Simulation summary

Crystal, System, Method, Remark, Result
a Si dangling bond (backed by two O and one Si) near the interface of SiO2 on Si0.75Ge0.25(110) strained to Si, "1.4 Å into the amorphous SiO2 from interface 1, total charge 0, reaction: Si-F + H2O → Si-OH + HF", hybrid DFT (HSE06), one path at one site in one model; an end point may not be fully relaxed; not checked against measurements, energy of the transition state relative to the neutral passivated site alone and H2O in the gas 1.28 eV; energy of the final state relative to the neutral passivated site alone and H2O in the gas 0.31 eV
"near-interface As dangling bond back-bonded to one Al, one Ga and one In in Al2O3/As-terminated In0.5Ga0.5As(001)", "1.1 Å into the In0.5Ga0.5As from interface 1, the upper As-terminated (001) face of In0.5Ga0.5As against Al2O3, total charge 0, reaction: As-H + H2O → As-OH + H2", RPBE, "one path at one site in one model; an end point may not be fully relaxed; may include a change elsewhere in the stack; more than one step, with one saddle converged; not checked against measurements", energy of the transition state relative to the neutral passivated site alone and H2O in the gas 2.40 eV
C₃≡Si• centre near the nitrided SiO2/4H-SiC interfaces on the polar faces, "0.7 Å into the 4H-SiC from interface 1, the Si face, (0001), of 4H-SiC against nitrided SiO2, total charge 0, reaction: Si-F + H2O → Si-OH + HF", DFT (r2SCAN), one path at one site in one model; an end point may not be fully relaxed; not checked against measurements, energy of the transition state relative to the neutral passivated site alone and H2O in the gas 1.54 eV; energy of the final state relative to the neutral passivated site alone and H2O in the gas 0.03 eV